Computed values

AgBSe2 (space group Cc), at 4 GPa; HSE06; calculated min. direct gap: 1.998 eV